Simulation summary

Calculations on Nb$_3$Ta$_2$Te$_4$ in Cm, monoclinic with HSE06 hybrid DFT yield a volume of 21.4 Å³/atom.

With r²SCAN+rVV10, we obtain for Pb$_3$Ru$_2$Sn in Fmm2, orthorhombic a volume of 20.9 Å³/atom.

Calculations on Ge$_2$NbTiZr in Cmmm, orthorhombic with SevenNet-0 (machine-learned potential) yield a volume of 17.9 Å³/atom.

Calculations on BiKSSe in R3m, rhombohedral with r²SCAN+rVV10 yield a volume of 28.3 Å³/atom.

With vdW-DF3-opt1, we obtain for RhPt2Cu5 in I4/mmm a volume of 12.8 Å³/atom.

With DFT (PBEsol), we obtain for O$_8$Si$_3$Sn in P3m1, trigonal a volume of 19.5 Å³/atom.

Calculations on Cu$_3$Ti in Pm$\bar{3}$m, cubic with EAM (force field) yield a volume of 13.2 Å³/atom.

With DFT (PBEsol), we obtain for CoPdPt3Ni4 in Fmm2 a volume of 12.6 Å³/atom.

Calculations on At$_6$Rb$_2$Te in I4/m, tetragonal with r2SCAN meta-GGA yield a volume of 47.9 Å³/atom.

With r2SCAN meta-GGA, we obtain for B$_2$C$_2$Sm in P4/mbm, tetragonal a volume of 11.1 Å³/atom.

With r²SCAN+D3(BJ)-ATM, we obtain for Ba$_6$F$_2$NO$_3$ in C2/m, monoclinic a volume of 21.5 Å³/atom.

With r2SCAN meta-GGA, we obtain for CuMg$_5$Rh in C2/m, monoclinic a volume of 18.9 Å³/atom.